* LaRh2B2N in I4/mmm, S substituting for N, 1 in 5: MS-PBEl DOS near EF (about ±0.4 eV) 0.179 states/eV per atom
* NiCu15 in P-6m2, neutral Cu vacancy (site 1 of 5), 48-atom cell: r²SCAN+rVV10 DOS near EF (about ±0.4 eV) 0.354 states/eV per atom
* Ca2Zn4Ga3Si in P-4m2, neutral Zn vacancy (site 3 of 3), 30-atom cell: DFT-PBEsol DOS near EF (about ±0.4 eV) 0.309 states/eV per atom
* lutetium pyrogermanate(110) in #12, 10.7 Å film: hybrid DFT (HSE06) ionization potential (IP) 7.94 eV
* BaMgS2(100) in #62, 14.3 Å film: PBEsol+D3(BJ) ionization potential (IP) 5.02 eV
* YMnSiN(100) in #129, 7.2 Å film: DFT-PBEsol γ_surf 1.94 J m⁻²
* Ga5Al3P5As3 in #6, S replacing P (SP) (site 5 of 5), 1 in 10: DFT (r2SCAN) energy of substitution 0.33 eV
* ordered Hg0.4Zn0.6Te(100) in #119, 6.6 Å film: DFT (r2SCAN) calculated band gap Eg 1.27 eV